Calculated properties

Ni5Sn (C2/m), spins ferromagnetic by BEEF-vdW (remark: doubtful: it includes the strain energy of another functional's geometry) → formation enthalpy -0.07 eV per atom
tetragonal Ba₄Ag₈SnBiAs₆ (I4̄2m) by DFT (PBEsol) → formation enthalpy -0.49 eV per atom
Nb3NiO8 (Cm) by OFR2 (remark: doubtful: it includes the strain energy of another functional's geometry) → formation enthalpy -2.41 eV per atom
tetragonal LiCa₄TaNb₂O₁₂ (I4/mmm) by DFT (r2SCAN) → formation enthalpy -3.05 eV per atom
hexagonal Hf₂TaB₆ (P6/mmm) by r2SCAN-L → formation enthalpy -0.87 eV per atom
In4P2AsSb (Pmm2) by revTPSS → formation enthalpy -0.10 eV per atom
orthorhombic TiNi₆Al (Pmm2) by DFT (PBEsol) → formation enthalpy -0.43 eV per atom
cubic NiSc₂S₄ (Fd3̄m) by DFT (PBEsol) (remark: not the ground state) → formation enthalpy -1.38 eV per atom
monoclinic PdTi₂Te₄ (C2/m) by rMS-RPBEl (remark: doubtful: it includes the strain energy of another functional's geometry) → formation enthalpy -0.65 eV per atom
monoclinic In₂Ga₂Bi₂AsSb (C2) by PET-OMat-S (machine-learned potential) → formation enthalpy -0.06 eV per atom
Ca2ZnSn2 (C2/m) by DFT (PBEsol) → formation enthalpy -0.59 eV per atom
monoclinic CuSeF (C2/m) by SevenNet-0 (machine-learned potential) (remark: doubtful: it includes the strain energy of another functional's geometry) → formation enthalpy -0.60 eV per atom
Cu2Ge2SSe3 (Cmmm) by PET-MAD-S 1.6 (machine-learned potential) → formation enthalpy -0.08 eV per atom
triclinic C₁₆H₄₈Ge₄Al₂P₂ (P1̄) by r2SCAN+rVV10 → formation enthalpy -0.19 eV per atom
orthorhombic Co₆Zn₂CdSi₃ (Cmmm) by PET-OMat-S (machine-learned potential) → formation enthalpy -0.30 eV per atom
Cs2Sc2As2O (I4/mmm) by DFT-LDA (remark: doubtful: it includes the strain energy of another functional's geometry) → formation enthalpy -1.75 eV per atom